Ni4AuCuSn2 (space group R-3m, rhombohedral), V_Ni^× (next to 1 Au, 3 Cu, 6 Ni and 4 Sn), 32-atom host supercell; r²SCAN+rVV10; electronic density of states near the Fermi level (within about 0.4 eV): 0.487 states/eV per atom